| crystal | space group | case | method | remark | result |
|---|---|---|---|---|---|
| additional O atom in a-Hf41Si11N48 | - | averaged over cells, excluding ZPE | r2SCAN meta-GGA | not checked against measurements; an unconverged hop may be higher; the glass itself settled at a saddle, which makes this unsure; for H in metallic glasses such barriers are mostly above the measured ones; a learned potential made the glass | Ea per atom for permeation from triplet O2(g) -2.61 eV |
| ruthenium monoaluminide (RuAl) | Pm-3m, cubic | random substitution of ruthenium by nickel, 2.8 defects per 100 lattice sites, i.e. 6% of the Ru sublattice | DFT (PBEsol) | - | smallest nearest-neighbour separation between nickel atoms 2.99 Å; minimum interatomic distance r_min for Ni-Ru pairs 2.91 Å; minimum interatomic distance r_min for Ni-Al pairs 2.56 Å; smallest nearest-neighbour separation between ruthenium atoms 2.96 Å; minimum interatomic distance r_min for Ru-Al pairs 2.53 Å; smallest nearest-neighbour separation between aluminum atoms 2.94 Å |
| SiH2Cl2* dissociation to SiH2Cl* + Cl* on the Si-terminated (011) surface of MnP-type RhSi, axes ordered b < a < c, with a precoverage of 12.6 Si per nm² | - | surface cell area 1.58 nm² | RPBE//rev-vdW-DF2 | not checked against measurements; the surface itself rearranges; the search may have missed a lower arrangement of the layer | energy change of the surface reaction, each species adsorbed on its own -0.76 eV |
| aqueous-phase reaction Si(OH)3-Si(SiH3)2GeH3 + H2O (Si–Si cleavage, SiGe cluster model) | - | in pure water, 3 extra waters treated explicitly, associative pathway other than the most favorable one found | LC-ωPBE-D3(BJ)/SMD//B3LYP-D4 | this method missed its lab check | ΔG‡(25 °C, largest rise from reactants or any earlier minimum) 89.4 kJ/mol |
| O_i in a-In-Zn-O (In:Zn = 5:1) | - | site that relaxes to a peroxide ion in charge state 0, with one O bonded to In at 2.26 and 2.33 Å and the second O to Zn at 2.06 Å and In at 2.29 and 2.36 Å, EF = E_CBM, μ referenced to ½O2 | HSE06 (relaxed in HSE06) | a learned potential made the glass; not checked against measurements, and a related check on crystals missed; one site in one model; includes a lasting rearrangement of the glass | defect formation energy E^f[X^q] for q = -2 -0.74 eV |
| 2H-aluminium nitride | - | Be substituting for Al complexed with Ca substituting for Al, -1 charge state, S = 1/2, symmetry close to C1 | HSE06 hybrid DFT | - | summed spin population Σρ(Al) 0.01 electrons; summed spin population Σρ(Be) -0.01 electrons; summed spin population Σρ(Ca) 0.05 electrons; summed spin population Σρ(N) 0.95 electrons |
| (CH3)2NNH2* dissociation into N(CH3)2* and NH2* on F-precovered Rh(111) (9.9 F/nm²) | - | surface cell area 1.01 nm² | rev-vdW-DF2 | the barrier may be too high, as the path starts above the reactants' lowest state | nitrogen–nitrogen distance in the transition structure (bond being broken) 1.98 Å; transition-state imaginary-mode wavenumber with immobile slab atoms, sign dropped 402 cm-1; net QTAIM charge on the adsorbate in the transition state 0.45 e; change in forward activation energy on including zero-point energy -0.07 eV |
| gas-phase dissociative ionization e⁻ + AsMe2(NiPr2) → AsMe(NiPr2)⁺ + CH3 + 2 e⁻ | - | - | PBE0-D3(BJ)//ωB97X-D3(BJ) | not checked against measurements | thermochemical threshold at 0 K 8.65 eV |
| aqueous cleavage of the Si-O bond of Si(OH)3-OAs(OH)2 (a cluster model of arsenic-doped oxide) by HF with H3PO4 | - | microsolvated by 3 additional H2O, c(preassociated etchant) = 1 mol/L, associative path | r2SCAN-D4/SMD//B3LYP-D4 | this method missed its lab check; the change with temperature is unreliable | log10(k_Eyring/s⁻¹) per bond at 80 °C with 1 mol/L pre-associated etchant 5.1; log10(k_Eyring/s⁻¹) per bond at 160 °C with 1 mol/L pre-associated etchant 4.3 |
| Ge(100)-(2×1) slab with one OH at the same end of every dimer in a row and one H at the opposite end | - | Ga atom (in C2H6Ga; bonded to 2 C, and to 2 O of the surface) of the adsorbed product of the step O-H* + GaMe3 → O-GaMe2* + CH4, θ = 0.78 nm⁻² | HSE06 ΔSCF on r2SCAN+rVV10 geometries | not checked against measurements; the product may have lower forms | Ga 2p3/2 binding energy shift relative to Ga bonded to 3 C in gas-phase trimethylgallium -1.58 eV |
| monoclinic HfO2 | P21/c | Al on Hf's site next to Lu on Hf's site, charge -2 | r2SCAN meta-GGA | - | Bader partial charge q on one oxygen atom lying 4.2 Å from the defect center -1.37 e |
| α-cristobalite SiO2(101) with 4.9 single silanols per nm² | - | C atom (in C2H7GaN; bonded to 3 H and C) of the adsorbed product of the step O-GaEt2* + NH3 → O-GaEt(NH2)* + C2H6 (earlier: GaEt3 binds at O-H and loses Et as C2H6), coverage 0.61 per nm² | r2SCAN+rVV10 | the product may have lower forms | C-H bond distance 1.09 Å; C–C bond length 1.53 Å; height above the topmost non-hydrogen atom of the adsorbate-free surface 1.8 Å |
| pristine Ir(111) | - | band of the antisymmetric deformation of CH3 bonded to O (2 modes per cell) at the reacting site before the step OMe* + H* → MeOH (earlier: MeOH dissociates at a bond to H), cell area 1.0 nm² | rev-vdW-DF2 | not checked against measurements | integrated IR absorption intensity per cell, polarised along the surface normal 1.3 km/mol |
| the gas-phase abstraction Ti(N(CH3)2)2Cl2 + H → Ti(CH3NCH2)(N(CH3)2)Cl2 + H2 | - | - | transition-state theory with Eckart tunneling on PW6B95-D3(BJ)//ωB97X-D3(BJ) | not checked against measurements | log10 of the bimolecular rate constant in cm³/(molecule·s) at 100 °C (high-pressure limit) -11.9; log10 of the bimolecular rate constant in cm³/(molecule·s) at 200 °C (high-pressure limit) -11.7; log10 of the bimolecular rate constant in cm³/(molecule·s) at 300 °C (high-pressure limit) -11.6; log10 of the bimolecular rate constant in cm³/(molecule·s) at 400 °C (high-pressure limit) -11.4 |
| product complex for the gas-phase silylation reaction HfI4 + Si2Cl6 → Hf(SiCl3)I3 + SiCl3I | - | singlet spin state | ωB97M-V//ωB97X-D3(BJ) | not checked against measurements | enthalpy change from the free reactants at 298 K 72.8 kJ/mol |
| cubic indium sesquioxide | - | Zn substituting for In, indium site having 6 oxygen neighbours, mean distance 2.19 Å, excess of spin-up over spin-down worth 1 μB at charge 0 and 0 μB at charge -1, charge 0 relaxed to a metastable form | DD-r2SCAN | the same atoms are lower as another defect; such values missed their lab check | Eem for electron capture at q = 0 (vertical, if radiative) 0.85 eV; vertical excitation energy from the defect level to the CBM, initial charge state -1 2.95 eV |
| N substituting for O together with added H near the amorphous SiO2/amorphous InGaZnO4 interface (structural model 2) | - | depth in a-InGaZnO4 = 3.5 Å, relative to interface 2 | TASK | one site in one model; a metastable level in HSE06; the glass itself may hold the carrier; the passivant doesn't stay bonded at the defect; includes a wider rearrangement of the stack; its depth differs with its charge; the same calculation in HSE06 missed its lab check | defect level (+3/+2) above EV of a-InGaZnO4 0.67 eV |
| Zr in place of one Co atom 0.1 Å below the Co/Si-terminated CoSi(100) surface | - | - | r2SCAN+rVV10 on rescaled rev-vdW-DF2 geometries | the same calculation in rev-vdW-DF2 missed its lab check on pure metals; the slab may have a lower magnetic state; the clean slab may be magnetic | formation energy of substitutional Zr on the Co site, referenced to solid Zr and ferromagnetic solid Co -0.01 eV |
| baddeleyite (zirconium oxide) | - | Ge substituting for Zr complexed with Sc substituting for Zr, charge -1, atom: Ge with 6 O at 1.86 to 2.23 Å, part of the defect | HSE06 ΔSCF on r2SCAN geometries | such values missed their lab check | Ge 2p binding energy minus that of germanium substituting for zirconium in charge state 0 -0.16 eV |
| step Al(CH3)3* + CuI* → Al(CH3)3I* + Cu* on the η2-CuAl(001) surface terminated by Al/Cu (setting b < c < a) | - | - | harmonic transition-state theory on RPBE//rev-vdW-DF2 | further bonds break past the saddle | base-10 logarithm of the per-site forward rate constant in s⁻¹ at 200 °C and unit coverages -5.0; base-10 logarithm of the per-site forward rate constant in s⁻¹ at 300 °C and unit coverages -2.2; base-10 logarithm of the per-site forward rate constant in s⁻¹ at 400 °C and unit coverages -0.2; common logarithm of the rate constant of the back reaction in s⁻¹ per site, at 300 °C and unit coverages 2.6 |
| amorphous InGaZnO4 of low density (5.53 g/cm³) | - | O atom (bonded to 2 In and 1 Zn; 3.16 Å from the defect) at an O vacancy holding two H (charge 0; as two H on metals; the missing O was bonded to 3 In and 1 Ga; nearest metals Ga at 1.9 Å, In at 2.3 Å, In at 2.4 Å, In at 2.8 Å and Zn at 3.3 Å) | r2SCAN meta-GGA | such values missed their lab check; a learned potential made the glass; includes a lasting rearrangement of the glass | electric quadrupole coupling constant C_Q of the O-17 nucleus 5.41 MHz; EFG tensor asymmetry 0.29 |
| MgO | Fm-3m | N on O's site next to interstitial H, charge +1, spin 1/2, about Cs symmetry, nucleus: H with 1 N at 1.02 Å and 3 Mg at 1.89 to 1.94 Å, part of the defect, 1.02 Å from the atom with the most spin | HSE06 hybrid DFT | - | ¹H isotropic hyperfine coupling constant -44.3 MHz; axial component b of the ¹H hyperfine tensor (with A∥ = a + 2b) 24.2 MHz; spin density integrated over the atom's Voronoi cell 0.045 electrons; Ns↑ − Ns↓ in the atom's PAW sphere -0.011 electrons; local p-channel spin population (PAW-sphere projection) 0.007 electrons |
| amorphous In-Ga-Zn-O (In:Ga:Zn = 1:1:2) | - | O atom (bonded to 2 In and 2 Zn; 3.88 Å from the defect) at interstitial H (charge +1; as a hydroxyl; nearest metals Zn at 2.5 Å, Zn at 2.5 Å, In at 2.7 Å, In at 2.7 Å and In at 2.7 Å) | r2SCAN meta-GGA | such values missed their lab check; a learned potential made the glass; includes a lasting rearrangement of the glass; the sign means little, as η is near 1 | electric quadrupole coupling constant C_Q of the O-17 nucleus 1.15 MHz; EFG tensor asymmetry 0.93 |
| the reaction tmeda* → CH3N(CH3)CH2CHN(CH3)CH3* + H* on Co/Si-terminated CoSi2(110) | - | tmeda: tetramethylethylenediamine | optB88-vdW//rev-vdW-DF2 | the same calculation in rev-vdW-DF2 missed its lab check | energy barrier for the surface reaction from the adsorbed initial state 0.99 eV; transition-state energy referenced to the vapour-phase reactant -0.63 eV |
| GaN(10-10) terminated by one F per top Ga and one H per top N, with 2.0 N/nm² substituted by 3 F apiece | - | reaction N(surface) + 3 HF(g) → 3 F(surface) + NH3(g), 0.99 nm² surface cell | RPBE//r2SCAN+rVV10 | not checked against measurements; a rebuilt layer, which a real surface needn't reach | mean energy change of the reaction on going from zero to this coverage -0.62 eV; incremental reaction energy, averaged from 1.0 per nm² up to this coverage -0.94 eV |
| diamond cubic Si | Fd-3m | B on Si's site next to interstitial Fe, net spin 4 μB at charge +1 and 3 μB at charge 0 | r2SCAN + one-dimensional multiphonon theory with HSE06 coupling | one charge would lose its carrier to a band; from an extrapolated curve; such values missed their lab check badly, and real capture can be far faster | hole-capture cross section of the 0 charge state at 300 K, direct multiphonon process 3.2e-18 cm² |
| hydroxylated alpha-phase Al2O3 (0001) with 15.3 × 10¹⁴ bridging OH groups per cm² | - | N atom (in a molecule with no bond to the surface; bonded to 2 C and Hf; one of 4 alike) of intact adsorbed Hf(NEt2)4, θ = 0.73 nm⁻² | HSE06 ΔSCF on r2SCAN+rVV10 geometries | its lab check passed, but had no case like this | EB(N 1s) (adsorbate-free surface E_vac = 0, calibrated to one experimental line) 401.93 eV |
| amorphous In-Ga-Zn-O (In:Ga:Zn = 5:1:3) | - | O atom (bonded to 1 Ga and 2 Zn; to 1 In, 1 Ga and 1 Zn without the defect; 2.97 Å from the defect) at interstitial H (charge -1; as a hydroxyl; nearest metals Ga at 2.3 Å, Zn at 2.4 Å, In at 2.7 Å, Zn at 2.8 Å and In at 2.9 Å) | LAK on r2SCAN geometries | such values missed their lab check; a learned potential made the glass; it may ionize in a larger cell; metals trap two of the electrons, and in HSE06 such forms are almost never as stable as charge +1; includes a lasting rearrangement of the glass | electric quadrupole coupling constant C_Q of the O-17 nucleus 4.07 MHz |
| an antiparallel bilayer of Bi2Te3 in AbCaB CbAcB stacking | - | sites lettered from the bottom, anions in capitals | rev-vdW-DF2 | not checked against measurements | E_VBM − E_vac (top side) -5.219 eV; conduction band edge Ec relative to the vacuum level on the upper side -4.581 eV |
| (2×1)-reconstructed Si0.5Ge0.5(100) surface with each dimer atom terminated by one hydrogen atom | - | etch step (*Ge)GeH3 → *GeH + GeH2(g) (GeH2 leaving; once the site has reacted with 2 H2), 1.22 nm² surface cell | r2SCAN+rVV10 | this method missed its lab check on barriers; a lower path may exist; one random arrangement of the alloy; the products lie above the transition state; the saddle covers only part of the step | activation energy 1.42 eV; overall activation energy (maximum energy rise from any state to any later state, desorption included) 2.20 eV |
| nickel (Ni) | Fm-3m, cubic | B in an interstitial position, ferromagnetic, B2H6 and H2 partial pressures of 1 bar each, assuming no compound formation | r2SCAN on rescaled RPBE geometries | the same calculation in RPBE missed its lab check on heats of solution; this functional tends to overestimate metals' moments; beyond the dilute limit, so only a formal value | log10 of the boron solubility (atoms per host atom) at 100 °C -1.5; log10 of the boron solubility (atoms per host atom) at 400 °C 1.4; log10 of the boron solubility (atoms per host atom) at 800 °C 2.9 |
| reaction Ru(cymene)(tmm)* + O* → Ru(tmm)* + cyclo[C(CH(CH3)2)CH(O)CHC(CH3)CHCH]* on Ru(0001) precovered with 7.5 O per nm² | - | 1.59 nm² cell, cymene: p-cymene, tmm: trimethylenemethane | harmonic transition-state theory on rev-vdW-DF2 | this method missed its lab check on clean surfaces' barriers; only an estimate, as no saddle converged; may be too fast, as any rise to the separated fragments isn't counted | base-10 logarithm of the per-site forward rate constant in s⁻¹ at 200 °C and unit coverages -14.9; base-10 logarithm of the per-site forward rate constant in s⁻¹ at 300 °C and unit coverages -10.0; base-10 logarithm of the per-site forward rate constant in s⁻¹ at 400 °C and unit coverages -6.6 |